Computed values

Task: estimate the DFT (PBEsol) result for Tl<sub>2</sub>InGaSe<sub>4</sub> in I-42m.
Answer: energy of mixing from TlInSe2 and TlGaSe2 in the I4/mcm structure 1.179 meV/atom